Fe4Pt4Ni [I4/mmm], (100) surface, 16.1 Å film / BEEF-vdW / workfunction 5.05 eV
Ti$_{2}$Ni, film with its surfaces parallel to the (101) planes, film thickness ~14 Å, {310}-oriented with respect to the parent cubic axes / DFT (r2SCAN) / workfunction 3.12 eV
triclinic copper tungstate, (100) facet, film thickness 4.6 Å / AM05 (remark: not the ground state; doubtful) / workfunction 4.70 eV
Pd$_{4}$AuIn [C2/m], (100) facet, film thickness 4.2 Å / r2SCAN+SOC / workfunction 4.42 eV
TaGeSb [P4/nmm], (100) surface, 7.4 Å film / DFT (LDA) / workfunction 4.66 eV
ScNi$_{8}$P$_{2}$ [C2/m], (001) facet, film thickness 6.7 Å / hybrid DFT (HSE06) / workfunction 4.55 eV
Ta$_{6}$Cr$_{5}$Mn [Immm], (001) facet, film thickness 13.0 Å / DFT (r2SCAN) / workfunction 4.75 eV
NaCl-type americium phosphide, (001) facet, film thickness 8.4 Å / DFT (r2SCAN) / workfunction 3.75 eV